Calculated properties

With PBEsol, we obtain for rhombohedral Ta₄Mo₃ intermetallic in R3̄m, No. 166 a density of states within about 0.2 eV of the Fermi energy of 0.700 states/eV per atom, an isotropic shear modulus μ (Hill approximation) of 84.85 GPa, a VRH-averaged elastic modulus E of 227.7 GPa, a second-order elastic constant C11 of 340.4 GPa, a second-order elastic constant C12 of 192.0 GPa and a second-order elastic constant C13 of 186.9 GPa.
Calculations on orthorhombic Ca₂MgRh₂ intermetallic in Immm, No. 71 with r²SCAN yield a V/N of 21.3 Å³/atom.
Calculations on cubic Li₃Ga intermetallic in Fm3̄m, No. 225 (-3.6% (110) biaxial strain) with LDA yield a density of states within about 0.2 eV of the Fermi energy of 0.366 states/eV per atom, a Fermi velocity averaged over the Fermi surface of 8.418 10⁵ m/s, an energy relative to the unstrained structure of 9.979 meV per atom and a mean in-plane stress (negative in compression) of -3.283 GPa.
With vdW-DF2, we obtain for PdSn2 in Fm-3m (remark: without LO-TO splitting) a maximum zone-center phonon frequency (no LO-TO splitting) of 104 cm^-1.
Calculations on tetragonal lithium copper bismuth sulfide (LiCu₂BiS₄) in I4̄2m, No. 121 (+1.5% (001) biaxial strain) with PET-MAD-S 1.6 (machine-learned potential) yield a V/N of 21.2 Å³/atom.
Calculations on tetragonal W₂GeSi₃ in P4/nmm, No. 129 with AM05 (remark: doubtful: it includes the strain energy of another functional's geometry) yield a ΔH_f of -0.37 eV per atom.
With PBEsol, we obtain for LiCuAl2Te4 in I-4 a Debye temperature derived from elastic moduli of 215.8 K.
With SG4, we obtain for Hf2ZrRh6Ga3 in Immm a computed band gap of 0.00 eV.
Calculations on orthorhombic Ti₂MoSn intermetallic in Cmcm, No. 63 with PBEsol yield a Debye temperature derived from elastic moduli of 399.0 K.
Calculations on monoclinic sodium lithium oxide (Na₅LiO₆) in Cm, No. 8 with r²SCAN yield an average distance from Li to its 5 nearest neighbors of 2.107 Å and an average distance from Na to its 5 nearest neighbors of 2.334 Å.
With PET-OMat-S (machine-learned potential), we obtain for Pd4Mg3In5 in P-43m a polycrystalline P-wave velocity of 3.365 km/s, an isotropic aggregate V_S of 1.066 km/s and a Debye temperature derived from elastic moduli of 128.9 K.
With r²SCAN, we obtain for trigonal lanthanum platinum silver silicide (LaPt₂AgSi₂) in P3̄m1, No. 164 a c-axis resistivity–mean free path product of 26.12 10⁻¹⁶ Ω m².
With HSE06, we obtain for InGa3N3As in Cm a V/N of 14.9 Å³/atom.
Calculations on tetragonal Ti₆FeRuRh₄ intermetallic in I4/mmm, No. 139 with vdW-DF-C09 (remark: doubtful: it includes the strain energy of another functional's geometry) yield a ΔH_f of -0.72 eV per atom.
Calculations on hexagonal rubidium lutetium oxide (RbLuO₂) in P6₃/mmc, No. 194 with r2SCAN+D3(BJ)-ATM (remark: without LO-TO splitting) yield a maximum zone-center phonon frequency (no LO-TO splitting) of 505 cm^-1.
Calculations on hexagonal Rh₃Sn intermetallic in P6₃/mmc, No. 194 (in the unit cell of Ni₃Sn) with r²SCAN yield a ρ(300 K) of 15.1 uOhm cm.